DFT results

Compound	Space group	Case	Functional	Result
Zn2NiO4	Imma	-	PBEsol	N(E) within ~0.4 eV of E_F 0.381 states/eV per atom
AgCu3Sb4	Cm	-	PET-OMat-S (machine-learned potential)	bulk modulus B_0 72 GPa
AuY2P2O (110)	C2/m	thickness t = 11.5 Å	PBEsol	computed E_g (direct) 0.480 eV
Ga4Co4RhIr3Hf4	P-43m	-	PBEsol	volume 14.4 Å³ per atom
Sn2CrHf6	P-62m	-	PBEsol	volume 20.3 Å³ per atom
InBP2 (11-20)	P3m1	thickness t = 5.4 Å	r2SCAN	E_surf 0.20 J m⁻²
CsRb2K2LiBi2	R-3m	-	HSE06	bulk modulus B_0 11 GPa
Ag2PdF5	C2/c	-	SevenNet-l3i5+D3(BJ) (machine-learned potential)	min. optical phonon freq. at Γ (imag. as negative) 43.93 cm^-1